First-principles data

Within GGA-PBEsol, PbCdS2 (space group P3m1) is found to have a formation enthalpy of -0.45 eV per atom.
rhombohedral SnGe12Si (space group R3m) was studied in GGA-PBEsol, where its formation enthalpy equals 0.03 eV per atom.
Within r2SCAN+D3(BJ), monoclinic C5H5BrIN (space group P21/m) is found to have a formation enthalpy of -0.14 eV per atom.
hexagonal intermetallic In4Pd2GaAl (space group P-6m2) was studied in mBEEF (remark: doubtful: it includes the strain energy of another functional's geometry), where its formation enthalpy equals -0.27 eV per atom.
monoclinic yttrium cadmium silicide Y2Cd3Si2 (space group C2/m) was studied in GGA-PBEsol, where its formation enthalpy equals -0.50 eV per atom.
trigonal intermetallic Au5In4Bi (space group P3m1) was studied in LDA+SOC (remark: doubtful: it includes the strain energy of another functional's geometry), where its formation enthalpy equals -0.07 eV per atom.
monoclinic Sc8B2N2Se3S (space group C2/m) was studied in BEEF-vdW, where its formation enthalpy equals -1.36 eV per atom.
Within GGA-PBEsol, rhombohedral Sc2SbTe (space group R-3m) is found to have a formation enthalpy of -1.10 eV per atom.
Mg3Hg2Se5 (space group I-4m2) was studied in r2SCAN+SOC (remark: doubtful: it includes the strain energy of another functional's geometry), where its formation enthalpy equals -0.98 eV per atom.
tetragonal strontium tantalum oxide SrTa2O6 (space group P4/mmm) was studied in r²SCAN, where its formation enthalpy equals -3.30 eV per atom.
Within rVV10, rhombohedral Ga2SSe2 (space group R3m) is found to have a formation enthalpy of -0.46 eV per atom.
tetragonal Lu2SbO2 (space group I4/mmm) was studied in MS-B86bl, where its formation enthalpy equals -2.56 eV per atom.
C14H18Au2Cl4N2 (space group C2/m) was studied in r2SCAN+D3(BJ), where its formation enthalpy equals -0.20 eV per atom.
Within LDA, InAg2Sb (space group P4/mmm) is found to have a formation enthalpy of 0.24 eV per atom.
monoclinic C6H4ClNO (space group P21) was studied in LDA (remark: doubtful: it includes the strain energy of another functional's geometry), where its formation enthalpy equals -0.03 eV per atom.
rhombohedral CdGaSbS (space group R3m) was studied in GGA-PBEsol, where its formation enthalpy equals -0.38 eV per atom.